Computed values

[r2SCAN and r2SCAN+rVV10] Cd1 K2 Sb2 Sr1 [No. 26]: highest polar longitudinal optical phonon frequency = 168 cm⁻¹
[r2SCAN] barium magnesium tetrafluoride (BaMgF4) [No. 36]: highest polar longitudinal optical phonon frequency = 568 cm⁻¹
[r2SCAN] Ag1 Nb3 O8 [No. 72]: highest polar longitudinal optical phonon frequency = 832 cm⁻¹
[r2SCAN+U and HSE06] Cr1 Mn2 O5 [No. 13]: highest polar longitudinal optical phonon frequency = 718 cm⁻¹
[r2SCAN] potassium trivanadate (KV3O8) [No. 11]: highest polar longitudinal optical phonon frequency = 1074 cm⁻¹
[r2SCAN+rVV10 and HSE06] C9H11MnN9O2 [No. 15]: highest polar longitudinal optical phonon frequency = 3275 cm⁻¹
[r2SCAN] La1 Mg2 N4 Ta1 [No. 31]: highest polar longitudinal optical phonon frequency = 844 cm⁻¹
[r2SCAN+U and HSE06] Fe2 O14 P4 Sr1 [No. 2]: highest polar longitudinal optical phonon frequency = 1276 cm⁻¹
[r2SCAN] BaZnOS [Cmcm]: highest polar longitudinal optical phonon frequency = 634 cm⁻¹
[r2SCAN and HSE06] Ag1 Cu2 F6 [No. 14]: highest polar longitudinal optical phonon frequency = 598 cm⁻¹
[r2SCAN] As1 Cd1 Ge1 P1 [No. 24]: highest polar longitudinal optical phonon frequency = 367 cm⁻¹
[PBEsol+U] O4 Ru1 Sr1 [No. 88]: highest polar longitudinal optical phonon frequency = 819 cm⁻¹
[r2SCAN+U+rVV10 and HSE06] Cr3 F8 In2 [No. 2]: highest polar longitudinal optical phonon frequency = 594 cm⁻¹
[r2SCAN+U and HSE06] In1 O4 W1 [No. 65]: highest polar longitudinal optical phonon frequency = 843 cm⁻¹
[r2SCAN] SrCa2WN4 [Pbca]: highest polar longitudinal optical phonon frequency = 927 cm⁻¹
[r2SCAN+U and HSE06] yavapaiite (ferric potassium sulfate): highest polar longitudinal optical phonon frequency = 1286 cm⁻¹